First-principles data

Formula; Space group; System; Method; Remark; Result
cluster of 6 Rh atoms on the bare GaN(10-10) surface; -; lowest total energy among the structures sampled, no cluster-surface reaction; HSE06+D3(BJ)//r2SCAN+rVV10; "the same calculation in r2SCAN+rVV10 missed its lab check; a larger cell may hold a lower, longer shape; the flat form isn't level"; "cluster binding energy per atom vs. separated adatoms on the surface (positive = bound) 0.87 eV; per-atom atomisation energy of the adsorbed cluster into gas-phase atoms, leaving the clean slab 3.72 eV; fragmentation energy into adsorbed clusters of 4 and 2 atoms 1.45 eV"
the gas-phase reaction ReF4 → ReF3 + F; -; -; ωB97M-V//PBE0-D3(BJ); -; "bond dissociation energy at 298 K (as an enthalpy) 448.0 kJ/mol; ΔrG (298 K, 1 bar) 408 kJ/mol; ΔrG (500 K, 1 bar) 380 kJ/mol; ΔrG (700 K, 1 bar) 353 kJ/mol"
Pd adatom on a free-standing 1T-HfSe2 monolayer containing a single top-layer Se vacancy; -; -; RPBE on r2SCAN+rVV10 geometries; not checked against measurements; "energy barrier for penetration through the sheet from above, measured from the landing site 1.86 eV; bottom-to-top penetration barrier (Eb) from the as-landed adsorbed state 0.65 eV"
the gas-phase dissociative ionization e⁻ + SnEtCl2 → SnEtCl⁺ + Cl + 2 e⁻; -; -; r2SCAN-D4//ωB97X-D3(BJ); not checked against measurements; reaction threshold energy from thermochemistry at 0 K 10.73 eV
N2O on Ir(111) with one fcc-hollow O per four surface Ir atoms in a (2×2) arrangement; -; not dissociated, surface concentration 0.98E14 cm-2; r2SCAN+rVV10; at best metastable, as a reacted form is lower in r2SCAN+rVV10; "net charge of the adsorbed species by Bader partitioning -0.06 e; change in surface work function due to the adsorbate -0.32 eV"
alpha-germanium; -; substitutional Ta atom (Ta_{Ge}), M_tot = 1 μ_B at q = 0, M_tot = 2 μ_B at q = -1; DFT-HSE06; -; "mass-weighted structural difference ΔQ = (Σ mi ΔR_i²)^½ between charge states 0 and -1 1.04 amu^½ Å; largest shift in atomic position between the relaxed 0 and -1 charge states 0.03 Å"
a-SiO2 with a surface OH coverage of 4.1 per nm²; -; "H2 adsorbed on a full inhibitor layer of acetic acid (bound by AcOH + OH* → C2H3O2* + H2O; 3.4 per nm²), 1.45 nm² supercell"; r2SCAN+rVV10; "one patch of a glass that a learned potential made; the slab has a lower form"; "shortest H–O distance between the molecule and the surface (H in the molecule, O in the surface) 2.68 Å; net molecular charge in the adsorbed state (Bader partitioning) 0.00 e"
bixbyite diindium trioxide; Ia-3, no. 206; O-site N (N_{O}), neutral charge state, 1 unpaired electron, defect concentration 1 × 10²⁰ cm⁻³; r2SCAN + T-matrix and Boltzmann transport; "this method missed its lab check; leaves out scattering by the defect's spin or reorientation"; "average inverse relaxation time for phonon-defect scattering at 0.5 THz 0.016 ns⁻¹; average inverse relaxation time for phonon-defect scattering at 1 THz 0.26 ns⁻¹; average inverse relaxation time for phonon-defect scattering at 1.5 THz 1.4 ns⁻¹; average inverse relaxation time for phonon-defect scattering at 2 THz 5.3 ns⁻¹; average inverse relaxation time for phonon-defect scattering at 3 THz 18 ns⁻¹; average inverse relaxation time for phonon-defect scattering at 4 THz 18 ns⁻¹"
Rh(acac)2* on Rh(111) with 15.9 Si* per nm²; -; 1.57 nm² cell, acac: acetylacetonate; r2SCAN+rVV10//rev-vdW-DF2; "the same calculation in rev-vdW-DF2 missed its lab check on clean surfaces; the slab's lower magnetic state isn't used"; E_form using solid Rh and CH4, H2O and H2 gases as references 8.43 eV
Cl-loss channel forming Ga(AsH3)⁻ in DEA to gaseous GaCl(AsH3); -; -; r2SCAN-D4//ωB97X-D3(BJ); not checked against measurements; reaction threshold energy from thermochemistry at 0 K 4.05 eV
β-gallium sesquioxide; C2/m, no. 12; O-site As (As_{O}), charge +2, spin 1/2, on the O site with 3 Ga at a mean 1.91 Å, about C1 symmetry, nucleus: O with 4 Ga at 1.89 to 2.14 Å, 3.03 Å from the atom with the most spin; DFT-HSE06; this charge is never the stable one; "¹⁷O hyperfine coupling (Axx + Ayy + Azz)/3 -16.5 MHz; anisotropic part b of the ¹⁷O hyperfine interaction (A∥ = a_iso + 2b) -5.51 MHz; e²qQ/h for ¹⁷O -2.67 MHz; η 0.20; spin density integrated over the atom's Voronoi cell 0.035 electrons; site-projected net spin of s character (PAW sphere) 0.002 electrons"
amorphous Al2O3 surface at a coverage of 7.2 OH per nm²; -; Al atom (bonded to 3 Cl, and to O of the surface) of intact adsorbed AlCl3, surface concentration Γ = 0.90 nm⁻²; HSE06 ΔSCF on r2SCAN+rVV10 geometries; "its lab check passed, but had no case like this; one small patch, and a learned potential made the glass; the surface is metastable, as it has a lower form; a bond of the surface opens"; Al 2p3/2 CLS relative to the substrate component 0.84 eV
(11-20) 180° domain wall in wurtzite ZnO; -; inversion domain boundary of armchair type, +5% equibiaxial strain ⊥ c; DFT-PBEsol; not checked against measurements; "EDW 122.4 mJ/m²; energy barrier for domain-wall motion by one step, per unit area 54.2 mJ/m²; ΔP between the adjacent domains 127.5 μC/cm2"
amorphous phase of In-Ga-Zn-O with 4:1:1 cation stoichiometry; -; "In atom (neighbours O at 2.06, 2.12, 2.15, 2.17 and 2.23 Å; nearest metal In at 3.16 Å; 3.5 Å from the defect) at interstitial H (charge +1; as a hydroxyl; nearest metals In at 2.6 Å, In at 2.6 Å, In at 2.7 Å, In at 3.2 Å and In at 3.5 Å)"; HSE06 on r2SCAN geometries; "such values missed their lab check, which had only other elements; a learned potential made the glass; the structure isn't a minimum in HSE06"; "nuclear quadrupole interaction constant C_Q(¹¹⁵In) 326 MHz; quadrupole asymmetry parameter η 0.39"
monoclinic HfO2(001) between TiN(111) electrodes; -; "Hf atom (bonded to 7 O at 2.00 to 2.37 Å; 5.4 Å into the monoclinic HfO2(001) from the electrode's outer plane) in a stack"; DFT-r2SCAN; one small model of the interface; hafnium net charge from Bader partitioning of the ground-state density 2.72 e
monoclinic (P21/c) HfO2 with Eu on 6.25% of the cation sites and compensating vacancies on 1.56% of the O sites; -; stress-free, one quasi-random Hf30Eu2O63 cell; DFT (LDA); not checked against measurements; orientationally averaged ε∞ 4.91